At the r2SCAN meta-GGA level, the substitutionally Te-doped Σ9 (221)[1-10] symmetric tilt boundary in fcc Cu (areal density of 1 Te per 0.39 nm² of interface, extension normal to the interface at 0 K, in-plane cell vectors frozen, 80-site bicrystal, minimum width 5.1 Å, interfaces 12 Å apart, strain relative to the Te-free bicrystal length, tensile stress positive) (remark: not fully relaxed; a rearranged structure's, as it has already given way in part) shows a σ_n at ε = 12% of 7.7 GPa, a σ_n at ε = 19.5% of 6.5 GPa and a σ_n at ε = 21% of 7.0 GPa.
At the r2SCAN + one-dimensional multiphonon theory with HSE06 coupling level, a nearest-neighbor Al_Si–H_i pair in 4H-carborundum (at the k site of Si, total magnetic moment 1 μ_B for q = -1 and 0 μ_B for q = -2) (remark: one charge is never the lowest (negative U); the pair isn't bound at some charges; from an extrapolated curve; other routes probably dominate; such values missed their lab check badly, and real capture can be far faster) shows a direct multiphonon-emission cross section for valence-band hole capture at 300 K, q = -2 of 3.3e-16 cm².
According to HSE06 hybrid DFT, the (V_O + N) complex near the SiO2/4H-SiC interface, polar faces (depth 0.7 Å in a-SiO2 from interface 2, on C-face 4H-SiC (000-1)) (remark: one site in one model) has a total spin magnetic moment (q = 0) of 1 Bohr magnetons, a closest-neighbor bond length of the N atom, to C, charge state 0 of 1.407 angstrom, a Q(N) from IAO analysis, charge state 0 of -0.60 e and a largest atomic Hirshfeld spin population, on N, charge state 0 of 0.56 Bohr magnetons.
At the rev-vdW-DF2 level, subsurface N_i in ScSi(010) (Sc termination) (axes c < a < b, the most weakly bound atom of an adsorbed layer of 5.2 N atoms/nm² (3 per cell), with the others left on the surface, most stable site 2.15 to 4.3 Å deep) shows a Δz of N from the topmost clean-surface atoms (positive outward) of -3.31 angstrom, a distance between N and the closest Si atom of 1.84 angstrom, a distance between N and the closest Sc atom of 2.14 angstrom, a distance between N and its nearest N neighbour in the adsorbed layer of 4.34 angstrom and a partial charge on N from Bader analysis of -1.87 e.
According to ωB97M-V/SMD//B3LYP-D4, the aqueous AlCl2(H2O)-NHAl(OH)2(H2O) + HF + H3O⁺ reaction (Al–N cleavage, AlN cluster model) (extra explicit H2O: 3, etchant: 1 mol/L, preassociated, pathway: metal binds incoming ligand first) (remark: this method missed its lab check; includes the metal's uptake of water; the metal may hold too few waters; forms with a further bridge, which can be much lower, were left out) has a ΔG_RC relative to isolated reactants (T = 25 °C) of -63.2 kJ mol⁻¹, a G(TS1) − G(separated reactants) for Al–F formation at 25 °C of -47.2 kJ mol⁻¹, a ΔG(INT) relative to isolated reactants (bond unbroken, new metal-bound group other than H₂O, T = 25 °C) of -94.4 kJ mol⁻¹, a ΔG_TS2 relative to the free reactants (Al-N breaking, T = 25 °C) of -35.1 kJ mol⁻¹ and a free energy of the product complex with respect to the isolated reactants at 25 °C of -141.5 kJ mol⁻¹.
According to LAK on r2SCAN geometries, an O atom (bonded to 4 Zn; 3.89 Å from the defect) at interstitial H (charge -1; as a hydroxyl; nearest metals Ga at 2.4 Å, Zn at 2.6 Å, Zn at 2.7 Å, Zn at 2.8 Å and Zn at 2.8 Å) in amorphous ternary oxide containing gallium and zinc in a mole ratio of 1 to 5 (remark: such values missed their lab check; a learned potential made the glass; metals trap two of the electrons, and in HSE06 such forms are almost never as stable as charge +1; includes a lasting rearrangement of the glass) has a C_Q (e²qQ/h) of ¹⁷O of -2.07 MHz.
At the DFT (PBEsol) level, Se-doped monoclinic HfO2 (P21/c) with Se on 1.56% of anion sites (variable-cell relaxation to zero stress, Hf32O63Se supercell) (remark: not checked against measurements) shows an orientationally averaged ε_∞ of 5.12.
According to rev-vdW-DF2, layer of B adatoms on the (100) surface of Ir (1.19 nm² surface supercell) (remark: the surface itself rearranges; may be far too high, as forms that rebuild the surface were set aside) has an average formation energy per adsorbate at a coverage of 19.3 nm⁻², relative to gas-phase BH3 and H2 of -1.69 eV.
According to PBEsol on HSE06 geometries, Mg on Al's site next to Sc on Al's site in wurtzite AlN (P63mc) (charge 0, spin 1/2, about Cs symmetry, nucleus: N with 2 Al at 1.84 Å, 1 Mg at 1.99 Å and 1 Sc at 2.05 Å, 3.22 Å from the atom with the most spin) has a ¹⁴N isotropic hyperfine coupling constant of 2.02 MHz, a ¹⁴N anisotropic hyperfine constant b (A∥ = a + 2b) of 4.27 MHz, a ¹⁴N NQCC of -0.51 MHz and a Voronoi spin population of the atom of 0.089 electrons.
According to DD-r2SCAN, Hf on Y's site next to N on O's site in cubic Y2O3 (Ia-3) (in its lowest form at each charge) (remark: not checked against measurements) has an algebraically smallest eigenvalue of P_ij, the elastic dipole tensor, in the 0 charge state (positive if the crystal expands) of -7.3 eV, a P_2 (q = 0), elastic dipole tensor eigenvalue with P_1 ≤ P_2 ≤ P_3 (positive for expansion) of -6.7 eV and a maximum eigenvalue of the elastic dipole tensor P_ij for q = 0 (positive = expansive) of -2.8 eV.
According to optB88-vdW//rev-vdW-DF2, N2 adsorbed on Rh(111) precovered with 2.5 Me-amd per nm² (1.57 nm² cell, Me-amd: N,N'-dimethylacetamidinate) (remark: the same calculation in rev-vdW-DF2 missed its lab check on clean surfaces) has an adsorption energy E_ads (negative = bound) of -0.73 eV.
According to r2SCAN on HSE06 geometries, Cu on Zn's site next to N on O's site in wurtzite ZnO (P63mc) (charge -1, spin 1/2, about C3v symmetry, nucleus: Zn with 4 O at 1.95 to 1.99 Å, 3.22 Å from the atom with the most spin, mean of 6 alike) (remark: the isotropic part lacks core polarization) has an isotropic part of the zinc-67 hyperfine coupling of -1.40 MHz and a ⁶⁷Zn anisotropic hyperfine constant b (A∥ = a + 2b) of 0.09 MHz.
At the HSE06 on r2SCAN+rVV10 geometries level, antipolar ZrO2 (orthorhombic, Pbca, No. 61) with site occupancies of 12.5% Gd (cation) and 6.25% F (anion) (0 GPa, Zr28Gd4O60F4 quasirandom supercell, single configuration) (remark: not checked against measurements) shows an energy relative to the polar o-phase (Pca2_1) of -5.5 meV per formula unit.
According to ωB97X-D3(BJ), the gas-phase ligand exchange WOF4 + SiH3N(CH3)2 → WO(N(CH3)2)F3 + SiH3F has a r(W–N) for the bond formed in the first product of 1.90 angstrom, a MBO(W–N) for the new bond in the first product of 1.28, a partial atomic charge (Hirshfeld) on W in product 1 of 0.88 e, a Si–F internuclear separation for the new bond in the second-listed product of 1.61 angstrom, a second-product Mayer bond order for the newly created Si–F bond of 1.06 and a Hirshfeld charge on Si in the second product of 0.43 e.
At the rev-vdW-DF2 level, interstitial F in the Pt(111) subsurface (2 F adatoms per cell (4.2 nm⁻²), the most weakly bound one moved to its preferred subsurface site no deeper than 2.15 Å while the rest remain adsorbed) (remark: metastable, as a structure with a displaced host atom lies lower) shows a maximum host-atom displacement induced by all F atoms in the cell of 1.07 angstrom and an energy needed to deform the host lattice to accommodate all F atoms in the cell of 2.21 eV.
At the PBEsol ΔSCF on r2SCAN geometries level, C on O's site next to La on Hf's site in monoclinic HfO2 (P21/c) (charge +3, on the O site with 3 Hf at 2.04 to 2.14 Å, atom: O with 2 Hf at 1.96 to 2.11 Å and 1 La at 2.39 Å, 2.4 Å from the defect) (remark: such values missed their lab check) shows a ΔE_B(O 1s) relative to the same site in the perfect lattice of 0.54 eV and an O 1s core-level binding energy shift relative to the average over O sites in the perfect crystal of 0.30 eV.
At the DFT (PBEsol) level, NbN (Fm-3m) (under a constant hydrostatic tension of 2 GPa) (remark: in r2SCAN the structure is unstable, or nearly so, even before it's strained) shows an a-axis lattice constant of 4.389 angstrom. Measurements on NbN (NaCl type (B1), Fm-3m) at ambient pressure find a = 4.41 Å.
At the r2SCAN+rVV10 level, the etch step (*Ge)(*Si)GeF2 + HF(g) → (*Si)GeF3 + *GeH (HF breaking the Ge-Ge back bond; once the site has reacted with 1 HF) on (100)-oriented Si0.5Ge0.5 with a 2×1 surface whose dimer atoms each carry one H (at the Ge that loses its 2.43 Å bond, starting from F at 1.75 and 1.77 Å, Si at 2.39 Å and Ge at 2.43 Å, 1.22 nm² surface cell) (remark: not checked against measurements; one random arrangement of the alloy) shows an E_ads of the reactant (negative if bound) of -0.48 eV and a ΔE_rxn from isolated reactants to product of -0.07 eV.
According to r2SCAN meta-GGA, Al on Ge's site next to As on Ge's site in diamond-cubic Ge (Fd-3m) (at the measured lattice, charge 0, C3v symmetry, local vibrational mode: the highest of 2, 2-fold degenerate) has a mode frequency (harmonic) of 381 cm^-1 and a harmonic wavenumber for a supercell of 64 lattice sites with single-k-point sampling of 386 cm^-1.
According to r2SCAN+rVV10, a short-circuited Mo(110)/wurtzite Al0.67Sc0.33N(0001)/Mo(110) capacitor (8 cation planes thick, ordered alloy with zigzag chains of the rarer cation, bcc Mo strained to fit the film, abrupt single-domain model, with W in place of the metal of the electrode's first plane at its top interface, polarized toward the top interface) (remark: not checked against measurements) has an out-of-plane electric field in the film (negative when opposite to the polarization) of 2.4 MV/cm.
According to r2SCAN meta-GGA, an In atom (bonded to 5 O; 2.45 Å from the defect) at an O vacancy (charge +2; the missing O was bonded to 3 In and 1 Ga; nearest metals Ga at 2.0 Å, In at 2.3 Å, In at 2.4 Å, In at 2.9 Å and In at 3.5 Å) in amorphous 10:1:1 indium-gallium-zinc oxide (remark: not checked against measurements; a learned potential made the glass; includes a lasting rearrangement of the glass; without the cell's charged background, about 0.2 eV higher per unit of positive charge; with the core hole its sign may differ) has an In 1s binding energy shift in the initial-state approximation, relative to the In mean in the pristine film of 0.04 eV and an In 1s binding energy shift in the initial-state approximation, relative to the same atom without the defect of 0.06 eV.
According to r2SCAN meta-GGA, P migration by the interstitial mechanism in cubic BAs (F-43m) (path: the lowest for long-range travel, charge +1) (remark: not checked against measurements) has a migration barrier of 1.44 eV.
At the ωB97X-D3(BJ) level, the reactant complex of the gas-phase oxidative addition Ru(acac)2(CO) + CH3CH2I → Ru(C2H5)(acac)2I(CO) (singlet; acac: acetylacetonate) shows a length of the C–I bond that is cleaved in the reaction of 2.13 angstrom, a carbon-iodine bond order from Mayer analysis for the bond that the reaction breaks of 1.00, a Ru–C distance (bond formed in the reaction) of 3.62 angstrom, a Ru-C Mayer bond order (bond formed by the reaction) of 0.00, a Ru–I distance (bond formed in the reaction) of 2.65 angstrom and a Ru-I Mayer bond order (bond formed by the reaction) of 0.63.
At the HSE06-D3(BJ)//r2SCAN+rVV10 with a ωB97M-V cluster correction level, the etch step OH(g) → OH (on its neighbour Si and a further Si), with the surface's Si-Si parted (the first reaction of OH• near the Si-Si back bond of (*Si)2Si(OH)2; once the site has reacted with 1 H2O) on Si(111) capped by a monolayer of H, one on each topmost Si (surface unit cell of 1.15 nm²) (remark: r2SCAN+rVV10 missed its lab check on barriers; a barrierless path may exist; a lower path may exist; another bond may react more easily; its electronic state is in doubt; semilocal DFT tends to lower or remove radicals' barriers) shows an E_TS − E_intermediate for the reverse step of 0.07 eV.
According to r2SCAN meta-GGA, hexagonal osmium (P63/mmc) (fully relaxed (0001)[2-1-10] shear deformation) (remark: this method missed its lab check; in r2SCAN an instability sets in before the peak) has an ideal shear strength (ISS) taken as the first peak in true stress of 27.6 GPa and a theoretical strength as a fraction of the shear modulus (τ_th/μ) of 0.100.
At the ωB97M-V/SMD//B3LYP-D4 level, the aqueous cleavage of the Si-N bond of Si(OH)3-NHSiH3 (a cluster model of silicon nitride) by HF (4 further explicit waters, etchant at 1 mol/L, associative path) (remark: this method missed its lab check; ωB97M-V's Si-N barriers are far below those from measured etch rates) shows an activation free energy at 25 °C (largest rise from the reactants or any earlier minimum) of 50.5 kJ mol⁻¹, a log₁₀(k_TST/s⁻¹) per bond (25 °C, [etchant] = 1 M) of 3.9 and a decimal logarithm of the second-order Eyring rate coefficient per bond in dm³ mol⁻¹ s⁻¹ at 25 °C and infinite dilution of 3.9.
At the B3LYP-D4/C-PCM level, the second transition state in the aqueous cleavage of the Si-O bond of Si(CF3)(OH)2-OSiH3 (a cluster model of a low-k film or a silane's monolayer) by F⁻ (3 further explicit waters, etchant at 1 mol/L, associative path; at this point: Si-O breaks) shows a Si–O_LG distance (LG: leaving group) of 2.708 angstrom and an imaginary frequency (absolute value) of 84 cm^-1.
At the HSE06+rVV10 on r2SCAN+rVV10 geometries level, single Nb atom on freestanding 1T-SnS2 monolayer with two S vacancies at nearest sites on opposite faces (remark: the same calculation in r2SCAN+rVV10 missed its lab check; a lower state that displaces an atom of the sheet isn't counted) shows an E_sheet + E_free atom − E_sheet+atom at the most stable site of 6.90 eV and a ΔE_min (ref. adatom on pristine sheet) of -1.54 eV.
According to transition-state theory with Eckart tunneling on PBE0-D3(BJ)//ωB97X-D3(BJ), the gas-phase abstraction Ru(acac)2(CO)2 + CH3 → Ru(CH3C(O)CHC(CH2)O)(acac)(CO)2 + CH4 (acac: acetylacetonate) (remark: not checked against measurements) has a log₁₀[k_∞(100 °C)/(cm³ molec⁻¹ s⁻¹)] of -16.0, a log₁₀[k_∞(200 °C)/(cm³ molec⁻¹ s⁻¹)] of -15.6, a log₁₀[k_∞(300 °C)/(cm³ molec⁻¹ s⁻¹)] of -15.2 and a log₁₀[k_∞(400 °C)/(cm³ molec⁻¹ s⁻¹)] of -14.9.
At the rev-vdW-DF2 level, the dissociation of adsorbed AlH(CH3)2 into adsorbed AlH(CH3) and CH3 on the Al/Ir-terminated IrAl(110) surface already bearing 7.8 CH3 per nm² (1.02 nm² surface supercell) (remark: the saddle has no imaginary mode on a rigid slab; the surface itself rearranges; the layer rearranges into a higher form than its reference, and a lower one may exist) shows a transition-state Al–C bond length for the bond being broken of 2.81 angstrom, a total net Bader charge of the adsorbed species in the TS geometry of 0.48 e and a ZPE correction to the forward barrier of 0.05 eV.
At the LAK on r2SCAN geometries level, the P6₃mc phase of InN with 1.39% of its indium atoms replaced by carbon (4.5×10²⁰ cm⁻³) (q = 0 dopants in a periodic supercell, undoped-host r2SCAN lattice parameters, site symmetry C_s, scalar-relativistic) (remark: the same calculation in HSE06 missed its lab check) shows a calculated shift in band-gap energy when the undoped host is given as many electrons, balanced by a uniform positive background charge of -0.009 eV, a shift of the absorption edge to higher energy in the dopant-free host with the same number of extra electrons in jellium of 1.274 eV, an optical mass of the pristine host at the same free-electron density with compensating jellium of 0.325 m_e and an unscreened Drude plasma energy with the dopants replaced by jellium at the same free-electron density of 1.37 eV.
According to rev-vdW-DF2, the band of the symmetric Si-Cl stretch of Cl bonded to Si (one mode per cell) at the reacting site after the step O-SiMe3* + SiCl4 → O-SiCl3* + SiMe3Cl (earlier: SiMe3(NMe2) binds at O-H and loses NMe2 as HNMe2) on α-cristobalite SiO2(101) surface with 4.9 single silanol groups per nm² (1.6 nm² supercell) (remark: the product may have lower forms) has an average length of the stretching bonds of 2.040 angstrom.